- Ti2N (P-3m1): HSE12s (remark: doubtful: the cell is unstable against strain in DFT) B0 210 GPa